DFT results

Formula, Symmetry, Case, Method, Remark, Result
weberite-type La3O7Ta, -, hole carriers, r2SCAN+SOC, -, 600 K Seebeck coefficient when doped to 1e+18 carriers per cubic centimeter 716 μV/K; 600 K Seebeck coefficient when doped to 1e+19 carriers per cubic centimeter 518 μV/K; 600 K Seebeck coefficient when doped to 1e+20 carriers per cubic centimeter 321 μV/K; 600 K Seebeck coefficient when doped to 1e+21 carriers per cubic centimeter 140 μV/K
SrRh2(SeO3)4, P2/m, -, r2SCAN+SOC, -, carrier concentration n = p in the undoped material at 900 K 1.9e+16 cm^-3
Cd3Se4Zn, P-43m, at 300 K, r2SCAN+rVV10, -, frequency at which the normalised accumulated lattice thermal conductivity for 100 nm crystallites reaches 50% 37 1/cm; frequency at which the normalised accumulated lattice thermal conductivity for 100 nm crystallites reaches 90% 91 1/cm
MgNd2O6Ru, P2_1/c, -, r²SCAN, -, one-dimensional rms displacement of Nd atoms at 298 K 0.077 Å; one-dimensional rms displacement of Mg atoms at 298 K 0.072 Å; one-dimensional rms displacement of Ru atoms at 298 K 0.059 Å; one-dimensional rms displacement of O atoms at 298 K 0.084 Å
AlCoO3, R-3, at 300 K, r2SCAN+U, -, frequency at which the normalised accumulated lattice thermal conductivity for 100 nm crystallites reaches 50% 191 1/cm; frequency at which the normalised accumulated lattice thermal conductivity for 100 nm crystallites reaches 90% 372 1/cm
MoP4, C2/c, holes, r2SCAN+SOC, "The undoped crystal's own electrons and holes change the coefficient by 10 μV/K or more up to 10²⁰ per cm³ at 300 K, up to 10²⁰ at 600 K and up to 10²⁰ at 900 K, and the second set's often at heavier doping and lower temperature too. Those values, of which some even have their sign reversed, hang on the overlap, and on giving electrons and holes the same relaxation time. r2SCAN can close a real gap. HSE06 gives these bands a gap of 0.03 eV", peak τ-scaled power factor σS²/τ at 300 K 2.4 ×10¹⁰ W/(m K² s); peak τ-scaled power factor σS²/τ at 600 K 9.1 ×10¹⁰ W/(m K² s); peak τ-scaled power factor σS²/τ at 900 K 18 ×10¹⁰ W/(m K² s)
h-tungstic oxide, P6_3/mcm, hole carriers, HSE06+SOC, -, 600 K Seebeck coefficient when doped to 1e+18 carriers per cubic centimeter 778 μV/K; 600 K Seebeck coefficient when doped to 1e+19 carriers per cubic centimeter 580 μV/K; 600 K Seebeck coefficient when doped to 1e+20 carriers per cubic centimeter 381 μV/K; 600 K Seebeck coefficient when doped to 1e+21 carriers per cubic centimeter 183 μV/K
Li2C5O5·2H2O, C2/c, -, r2SCAN and r2SCAN+rVV10, -, total (electronic + ionic) dielectric constant 6